{"formula": "reaction Rh(cod)(Cp)* → Rh(cyclo[CCH2CH2CHCHCH2CH2CH])(Cp)* + H* on Rh(211) precovered with 7.9 O per nm²", "case": "1.78 nm² cell, cod: 1,5-cyclooctadiene", "xc": "harmonic transition-state theory on rev-vdW-DF2", "remark": "this method missed its lab check on clean surfaces' barriers; the barrier may be too high, as the path starts above the reactants' lowest state; the layer rearranges into a higher form than its reference, and a lower one may exist; may be too fast, as any rise to the separated fragments isn't counted", "log10(sr) at 300 °C, with sr the reactive sticking coefficient without blocking by the layer": -4.0}
{"formula": "HCHO(ads) → CH2(ads) + O(ads) on Ru(0001) at a PhEt precoverage of 1.3 nm⁻²", "case": "1.59 nm² cell, PhEt: ethylbenzene", "xc": "harmonic transition-state theory on r²SCAN+rVV10//rev-vdW-DF2", "remark": "the same calculation in rev-vdW-DF2 missed its lab check on clean surfaces' barriers; any barrier to entering the layer is left out", "log10(sr) at 300 °C, with sr the reactive sticking coefficient without blocking by the layer": 0.0}
{"formula": "the reaction CH3CH2I* → C2H5* + I* on Mo(110) precovered with 10.7 F per nm²", "case": "1.12 nm² cell", "xc": "harmonic transition-state theory on r²SCAN+rVV10//rev-vdW-DF2", "remark": "the same calculation in rev-vdW-DF2 missed its lab check on clean surfaces' barriers; the layer has a lower arrangement that the search missed; the layer rearranges into a higher form than its reference, and a lower one may exist; any barrier to entering the layer is left out; further bonds break past the saddle", "log10(sr) at 300 °C, with sr the reactive sticking coefficient without blocking by the layer": 0.0}